Computed values

## TiMoC (I4$_{1}$md), vanadium replacing molybdenum, 1 of 10 replaced
MACE-MPA-0 (machine-learned potential) results
substitution energy E$_{sub}$: -0.33 eV